C substituting for Si at the coincidence interface of Si-terminated CoSi2(111) with N-terminated wurtzite AlN(000-1), most stable site, one solute atom per 1.10 nm², matched at 9:13 surface cells, rotated by 13.9°, AlN strained by 0.7% and 0.7% by r2SCAN (remark: an idealized interface, with no sites tried inside the AlN) => nearest N neighbor distance of the C solute 1.40 Å, nearest Co neighbor distance of the C solute 1.81 Å, Q_Bader(C solute) -0.08 e, V_Vor(C solute) 9.9 Å^3